Calculated properties

TiHf7C5 (space group Cm) by WC (remark: doubtful: it includes the strain energy of another functional's geometry) => formation energy referenced to the R-3m phases of Hf8C5 and Ti8C5 14.56 meV atom⁻¹